First-principles data

| formula | space group | case | theory | remark | result |
|---|---|---|---|---|---|
| CH2OH on Ru(0001) at an initial Cp coverage of 1.9 nm⁻² | - | 1.59 nm² of surface per periodic cell | rev-vdW-DF2 | - | shortest bond from adsorbate C to surface Ru 2.12 Å; shortest bond from adsorbate O to surface Ru 2.31 Å; longest C-H bond length within the adsorbate 1.13 Å; C-O bond length within the adsorbate 1.47 Å; O-H bond length within the adsorbate 0.99 Å |
| (101) surface of α-cristobalite SiO2 with 4.9 Q³ silanols/nm² | - | gain peak (mostly the O-H stretch of OH bonded to Hf and O) in the infrared difference spectrum (after less before, reacting groups only, field normal to the surface, 20 cm-1 line width) of the step O-HfCl3* + H2O2 → O-HfCl2(OOH)* + HCl (earlier: HfCl4 binds at O-H and loses Cl as HCl), cell covering 1.6 square nanometres | r2SCAN+rVV10 | not checked against measurements; the product may have lower forms | infrared intensity gained (per cell, as that of one line of the same height) 49 km/mol |
| Ru diffusion along the coincidence interface between Cu (111) and Ti (0001) | - | 4:3 interface supercell, azimuthal rotation 30°, misfit strain of -0.6% and -0.6% taken up by Ti | RPBE | the same calculation in r2SCAN missed its lab check; an idealized interface; metastable, as the host can rebuild around the defect; the defect probably lies lower away from the interface | activation energy in the easiest direction minus the bulk's -0.78 eV; activation energy in the easiest direction minus the bulk's, plus the segregation energy -1.89 eV |
| O vacancy in low-density a-InGaZnO4 (density 4.75 g/cm³) | - | number of atoms: 168, sample index: 8 | r2SCAN + transition-state theory | a learned potential made the glass; not checked against measurements; corrected for the glass's own relaxation; a lower path may be missing | activation energy of the defect's diffusivity (charge +2, 100 to 400 °C) 1.29 eV; log10 of the diffusivity's Arrhenius prefactor in cm²/s (charge +2, 100 to 400 °C) -2.6 |
| 2H-MoS2 (P63/mmc) with Te on 1% of the S sites (3.7×10²⁰ cm⁻³) | - | bulk layered crystal, periodic array of neutral dopants, at the undoped r2SCAN+rVV10 lattice, no spin-orbit coupling | r2SCAN on r2SCAN+rVV10 geometries | not checked against measurements | shift of the valence band edge on doping (aligned at the host's cores) 0.003 eV; spectral weight kept by the valence band edge 100 %; share of the valence band edge on Te 0.3 %; shift of the conduction band edge on doping (aligned at the host's cores) -0.015 eV; spectral weight kept by the conduction band edge 98 %; share of the conduction band edge on Te 0.8 % |
| reactant complex of the gas-phase protolysis Sc(MeCp)3 + CH3OH → Sc(CH3O)(MeCp)2 + MeCpH | - | singlet; MeCpH: 1-methylcyclopentadiene | ωB97X-D3(BJ) | - | H-C distance (bond that the reaction forms) 1.95 Å; H-C Mayer bond order (bond that the reaction forms) 0.15 |
| zinc-blende GaP | F-43m | vacancy of Ga next to interstitial H, charge -1, spin 1/2, about Cs symmetry, nucleus: P with 3 Ga at 2.32 to 2.34 Å, 3.67 Å from the atom with the most spin, mean of 2 alike | DD-PBE0 on HSE06 geometries | the isotropic part lacks core polarization | isotropic ³¹P hyperfine coupling a 102 MHz; axial ³¹P hyperfine coupling b (A∥ = a + 2b) 19.4 MHz |
| amorphous In-Zn oxide (In:Zn = 1:5) | - | Zn atom (bonded to 5 O; 3.96 Å from the defect) at an O vacancy (charge 0; the missing O was bonded to 4 Zn; nearest metals Zn at 1.7 Å, Zn at 1.7 Å, Zn at 1.8 Å, Zn at 2.4 Å and Zn at 3.2 Å) | r2SCAN meta-GGA | such values missed their lab check; a learned potential made the glass; the sign means little, as η is near 1 | quadrupole coupling C_Q of ⁶⁷Zn 21.5 MHz; field-gradient asymmetry η 0.93 |
| ZB AsGa | - | tantalum at the gallium position, charge +2, atom: Ga with 4 As at 2.44 to 2.53 Å, 4.1 Å from the defect | r2SCAN ΔSCF | such values missed their lab check, which had only other elements; one k-point can split like atoms by about 0.3 eV | core-level Ga 2p binding-energy shift (relative to the perfect crystal) 0.50 eV; initial-state part of the Ga 2p shift (relative to the perfect crystal) 0.53 eV; final-state (screening) part of the Ga 2p shift (relative to the perfect crystal) -0.03 eV |
| β-Si3N4(0001) with NH2 and NH coverages of 6.0 and 6.0 nm⁻² | - | band of the scissor of CH2 bonded to two C (one mode per cell) at the reacting site after the step N-H* + Ru(EtCp)(dmpd) → N-Ru(EtCp)* + Hdmpd (dmpd = 2,4-dimethylpentadienyl), cell covering 1.5 square nanometres | DFT (PBEsol) | not checked against measurements; the product may have lower forms; rough, from few k-points | infrared intensity (per cell, summed over both in-plane directions) 3.8 km/mol |
| monoclinic HfO2 | - | defect pair of lanthanum at the hafnium position and a lithium interstitial, ground-state structure at each charge state q | HSE06 hybrid DFT | the supercell may bias an open shell's anisotropy; not checked against measurements | lowest principal value of the elastic dipole (positive if it expands the crystal) (charge +2, Fermi level at the valence band top) 13.4 eV; middle principal value of the elastic dipole (positive if it expands the crystal) (charge +2, Fermi level at the valence band top) 21.5 eV; highest principal value of the elastic dipole (positive if it expands the crystal) (charge +2, Fermi level at the valence band top) 30.7 eV |
| aqueous-phase scission of the titanium–oxygen bond in Ti(OH)3-OTi(OH)3 (a molecular model for TiO2) by HF | - | 4 additional explicit water molecules, 1 M etchant, pathway in which the metal first binds the incoming group | ωB97M-V/SMD//B3LYP-D4 | this method missed its lab check; the change with temperature is unreliable; the metal has fewer neighbors than in many solids, so may react far more easily than its film; the metal may hold too few waters; ωB97M-V's barriers on metals are below measured ones; forms with a further bridge, which can be much lower, were left out | Gibbs energy barrier at 80 °C (largest rise from the reactants or any minimum reached first) 42.9 kJ/mol; log10 of the Eyring rate per bond in s⁻¹ (80 °C, 1 mol/L of etchant) 6.5 |
| zinc-blende GeSi | - | defect pair of phosphorus at the silicon position and a silicon vacancy, chemically ordered alloy, total spin moment of 2 μ_B in the -1 charge state and 1 μ_B in the -2 charge state | HSE06 hybrid DFT | the same atoms are lower as another defect; the spin is unsure; such values missed their lab check | emission width at 0 K (electron capture at charge -1) 0.09 eV; emission width at 0 K (hole capture at charge -2) 0.11 eV |
| bare rutile GeO2(110) | - | reaction Ge* + SiCl4(g) → [1 Si in Ge's place]* + GeCl4(g) at a top Ge atom (originally bonded to 5 O), 1.43 nm² cell | r2SCAN+rVV10 | not checked against measurements; sensitive to the slab's thickness | reaction energy of the conversion -1.09 eV |
| m-O2Zr | - | defect pair of lanthanum at the zirconium position and lanthanum at the zirconium position, charge -1, spin 1/2, about C1 symmetry, nucleus: O with 2 Zr at 2.09 to 2.15 Å and 2 La at 2.39 to 2.40 Å, 2.52 Å from the atom with the most spin | DD-PBE0 on HSE06 geometries | this charge is never the stable one; the sign means little, as η is near 1 | quadrupole coupling eQVzz/h of ¹⁷O -1.22 MHz |
| H loss from adsorbed SiH3Cl to give SiH2Cl* and H* on the Co/Si termination of CoSi(100) after preadsorption of 4.3 PF3/nm² | - | 1.17 nm² of surface per periodic cell | harmonic transition-state theory on r2SCAN+rVV10//rev-vdW-DF2 | the same calculation in rev-vdW-DF2 missed its lab check on clean surfaces' barriers; it may split as it lands; the slab's lower magnetic state isn't used | log10 of the forward rate constant in s⁻¹ (200 °C) 12.1; log10 of the forward rate constant in s⁻¹ (300 °C) 12.2; log10 of the forward rate constant in s⁻¹ (400 °C) 12.3 |
| cubic AlOs | #221 | beryllium at the aluminum position, chemical potentials bounded by the elemental phases or spontaneous vacancy formation, competing compounds not considered | RPBE on r2SCAN geometries | not checked against measurements | solution energy (Os-rich, Be from bulk Be) 0.32 eV; solution energy (Al-rich, Be from bulk Be) 1.05 eV |
| non-defective O atom near the HfO2/Si(001) interface | - | 0.0 Å into the Si from interface 1, the upper (001) face of Si against HfO2, total charge +1, reaction: H in a bond of the channel → H on the interface's O | HISS | one path at one site in one model; an end point may not be fully relaxed; the products have a lower arrangement; not checked against measurements | reverse barrier 0.92 eV |
| zinc-blende AlAs | F-43m | interstitial S, in the lowest form on its migration path | HSE06 hybrid DFT | not checked against measurements | relaxation volume (charge 0) 20.4 Å³ |
| amorphous InGaZnO_x (In/Ga/Zn molar ratio 2/1/3) | - | In atom (bonded to 5 O; to 6 O without the defect; 2.48 Å from the defect) at an O vacancy holding one H (charge +1; as H on metal; the missing O was bonded to 2 In, 1 Ga and 1 Zn; nearest metals Ga at 1.7 Å, In at 2.2 Å, In at 2.5 Å, Zn at 2.5 Å and Ga at 3.2 Å) | r2SCAN meta-GGA | such values missed their lab check, which had only other elements; a learned potential made the glass | quadrupole coupling C_Q of ¹¹⁵In 243 MHz; field-gradient asymmetry η 0.55 |
| FeF3(01-12) at its fivefold site | - | reaction Fe* + 3 F* + HBr(g) → Fe vacancy + FeF2Br(g) + HF(g) at a top Fe atom (originally bonded to 5 F), 1.33 nm² cell | r2SCAN+rVV10 | this method missed its lab check on which materials etch | overall reaction energy per atom removed 4.47 eV |
| cubic BN | #216 | arsenic interstitial, in the most stable geometry along its diffusion pathway | DFT (PBEsol) | a rival form or path lies close; not checked against measurements | relaxation volume (charge -1, Fermi level at the valence band top) 23.8 Å³; relaxation volume (charge -1, Fermi level at the conduction band bottom) 23.3 Å³ |
| Sr/Ta co-doped orthorhombic Pbcn HfO2 with 6.25% Sr and 12.5% Ta on the cation sites | - | σ = 0, single SQS configuration, Hf26Ta4Sr2O64 | r2SCAN meta-GGA | not checked against measurements | calculated band gap (counting any defect levels) 4.21 eV |
| atomistic model 2 of SiO2 on the (001) surface of silicon | - | Si atom (bonded to 3 O at 1.61 to 1.65 Å and 1 Si at 2.49 Å; 1.2 Å from the defect's centre; 5.6 Å into the amorphous SiO2 from the other interface) at an O vacancy (charge 0; 5.2 Å into the amorphous SiO2 from the interface) in a stack | PBEsol ΔSCF on HSE06 geometries | atoms' shifts narrowly missed their lab check; one small model of the interface; the frozen core made Si's shifts 12% too large in test molecules | core-level Si 2p binding-energy shift (relative to the same atom without the defect) -0.57 eV; initial-state part of the Si 2p shift (relative to the same atom without the defect) -0.07 eV; final-state (screening) part of the Si 2p shift (relative to the same atom without the defect) -0.50 eV |
| amorphous Ga2O3 | - | O atom (bonded to 3 Ga; 3.96 Å from the defect) at an O vacancy holding one H (charge +1; as H on metal; the missing O was bonded to 3 Ga; nearest metals Ga at 1.9 Å, Ga at 1.9 Å, Ga at 2.2 Å, Ga at 3.2 Å and Ga at 3.4 Å) | HSE06 on r2SCAN geometries | such values missed their lab check; a learned potential made the glass | quadrupole coupling C_Q of ¹⁷O 5.74 MHz |
| amorphous InGaZnO_x (In/Ga/Zn molar ratio 1/3/6) | - | O atom (bonded to 4 Zn; 3.85 Å from the defect) at interstitial H (charge +1; as a hydroxyl; nearest metals Zn at 2.3 Å, Ga at 2.5 Å, Ga at 2.6 Å, Zn at 2.7 Å and Ga at 3.1 Å) | r2SCAN meta-GGA | not checked against measurements; a learned potential made the glass; without the cell's charged background, about 0.2 eV higher per unit of positive charge; with the core hole its sign may differ | initial-state O 1s binding-energy shift (relative to its element's mean in the defect-free film) 0.10 eV; initial-state O 1s binding-energy shift (relative to the same atom without the defect) 0.19 eV |
| (111) surface of TiN with a full NH overlayer where the next nitrogen layer would lie | - | surface Ti atom (bonded to 3 N, and to 2 F of the adsorbate; 1.0 Å above the adsorbate-free surface's top heavy atom) beside reacted F2 (split into 2 × F (on Ti)), at a coverage of 1.08/nm² | r2SCAN ΔSCF on r2SCAN+rVV10 geometries | its lab check passed, but had no case like this; an idealized termination; its calibration, in a metal, may not carry over; other products may be lower | core-level Ti 2p3/2 binding energy (from the Fermi level, calibrated to one measured line) 456.29 eV |
| wurtzite GaN | P63mc | Ca on Ga's site next to interstitial F, charge -1, spin 1/2, about C1 symmetry, nucleus: Ga with 4 N at 1.93 to 1.95 Å, 4.5 Å from the atom with the most spin | DD-PBE0 on HSE06 geometries | - | quadrupole coupling eQVzz/h of ⁶⁹Ga -5.64 MHz; net spin on the atom (in its Voronoi cell) 0.009 electrons |
| reaction W((CH3)3CN)2(N(CH3)2)2(g) + 5/2 SiH3Cl(g) → WSi2(s) + 2 CH3C(CH2)CH3(g) + 2 CH3NCH2(g) + 1/2 SiCl2(g) + 2 H2(g) + 3/2 HCl(g) + 2 NH3(g) | - | - | ωB97M(2) with measured sublimation enthalpies and rev-vdW-DF2's formation energy of the solid | the same calculation in ωB97M-V missed its lab check | reaction enthalpy at 298 K 3.29 eV |
| gas-phase reaction CH3C(CH3)NCHCH2 → CH3C(CH3)N + CH2CH | - | - | ωB97M-V//PBE0-D3(BJ) | not checked against measurements | reaction enthalpy at 298 K 365.4 kJ/mol |
| amorphous In-Ga-Zn oxide (In:Ga:Zn = 1:4:1) | - | metal with the most spin at an O vacancy holding one H (charge 0; with one electron trapped on metals) | r2SCAN meta-GGA | not checked against measurements; a learned potential made the glass; this method's Ga and In couplings were 30 to 70% too small in two measured radicals; the isotropic part lacks core polarization; such forms are almost never the stable ones; most sites may ionize in a larger cell; some sites aren't minima in HSE06 | isotropic ¹¹⁵In hyperfine coupling (mean over 4 sites where that is In) 6030 MHz; isotropic ¹¹⁵In hyperfine coupling (lowest of 4 sites where that is In) 5017 MHz; isotropic ¹¹⁵In hyperfine coupling (highest of 4 sites where that is In) 7262 MHz; scatter (1σ) of the isotropic ¹¹⁵In hyperfine coupling (over 4 sites where that is In) 965 MHz |
| aqueous-phase scission of the Si-N linkage of the cluster Si(NH2)2(OH)-NH2 (model for Si3N4) by HO2⁻, keeping the anion's O-O bond unbroken | - | 3 extra explicit H2O, [etchant] = 1 M, associative pathway | ωB97M-V/SMD//B3LYP-D4 | this method missed its lab check | Gibbs energy of the third intermediate relative to the separated reactants (adduct, 25 °C) 2.0 kJ/mol; Gibbs energy of the fourth transition state relative to the separated reactants (Si-N breaks, 25 °C) 3.5 kJ/mol; Gibbs energy of the product complex relative to the separated reactants (25 °C) -33.1 kJ/mol |